Computed values

A Ga atom (bonded to 4 O; 3.88 Å from the defect) at an O vacancy (charge +2; the missing O was bonded to 1 In and 2 Zn; nearest metals Zn at 1.9 Å, Zn at 2.3 Å, In at 2.4 Å, Zn at 3.3 Å and In at 3.3 Å) in a-InGaZnO₄ (cooling rate 270 K/ps) was studied in DFT (r2SCAN) (remark: not checked against measurements; a learned potential made the glass; without the cell's charged background, about 0.2 eV higher per unit of positive charge; with the core hole its sign may differ), where its initial-state Ga 1s binding energy relative to the average for gallium in the defect-free film equals 0.20 eV and its initial-state Ga 1s core-level binding energy shift relative to the same atom in the defect-free structure equals -0.03 eV.
Within DFT (r2SCAN), a Ga atom (bonded to 5 O; 3.44 Å from the defect) at interstitial H (charge +1; as a hydroxyl; nearest metals Ga at 2.5 Å, Ga at 2.6 Å, Ga at 2.6 Å, Ga at 3.2 Å and Ga at 3.3 Å) in Ga₂O₃ in the amorphous state (remark: not checked against measurements; a learned potential made the glass; without the cell's charged background, about 0.2 eV higher per unit of positive charge; with the core hole its sign may differ) is found to have an initial-state Ga 1s binding energy relative to the average for gallium in the defect-free film of -0.08 eV and an initial-state Ga 1s core-level binding energy shift relative to the same atom in the defect-free structure of 0.10 eV.